crystal  space group  theory  result  measured
alpha-SnO  P4/nmm  GGA-PBE  density 5.89 g/cm³  density = 6.4 g/cm³ (tetragonal, PbO (red) type, X-ray)
CoMn2O5(OH)  Pmn21  r²SCAN+rVV10  density 5.41 g/cm³; energy above competing phases 36 meV/atom; cohesive energy 4.86 eV/atom  -